| Compound | Case | Method | Remark | E_seg,min (from a substitutional site in bulk TiSi2, negative if bound) [eV] |
|---|---|---|---|---|
| Al replacing Si at the coherent interface between C54-TiSi2(001) and O-terminated α-quartz SiO2(0001) | interfacial area of 0.59 nm² per solute, 1:1 surface-cell matching, rotated 0.1°, strains of -2.9% and -3.4% applied to SiO2, a the shortest and c the longest lattice axis | r2SCAN | not checked against measurements; an idealized interface, with no sites tried inside the SiO2; the solute relaxes over 1 Å off that site | -1.67 |